Computed values

Compound & Symmetry & Theory & Valence spin splitting [meV] & Valence spin splitting coefficient α [eV Å] & Conduction spin splitting [meV] & Conduction spin splitting coefficient α [eV Å] \\
\hline
V₂AlTlO₈ & C2/m & r2SCAN+SOC & 0.00 & 0.00 & 0.00 & 0.00 \\